Simulation summary

crystal & space group & system & method & mean radial shift ⟨Δr⟩ of the defect's first neighbours (negative if inward) [Å] & max. displacement of host atoms [Å] \\
\hline
RuPtNiAl$_3$ & P4mm & neutral Ni on the Pt site (Ni$_\text{Pt}$), 24-atom simulation cell & DFT-r2SCAN & -0.027 & 0.052 \\